{"formula": "free-standing (101) slab of tetragonal (P42/nmc) ZrO2 with 6 cation layers", "case": "1 Ta on Zr sites and 1 N on O sites per 45 Å² cell, second cation layer from the surface, unterminated, Miller indices referred to a 3.6 × 3.6 × 5.2 Å cell", "xc": "PBEsol on r²SCAN+rVV10 geometries", "remark": "the same calculation in r2SCAN+rVV10 missed its lab check", "segregation energy from the film's middle (negative if favorable) [eV per Ta]": -0.184}